First-principles data

| Crystal | Case | Theory | Newly formed Ti–Si bond distance in the final state [angstrom] |
|---|---|---|---|
| (111)-oriented silicon with H termination (1 H per surface Si) | reaction Si-H* + Ti(NMe2)4 → Si-Ti(NMe2)3* + HNMe2 (ligand exchange on a hydrogen-ended surface), lateral cell size 1.15 nm² | r2SCAN+rVV10 | 2.73 |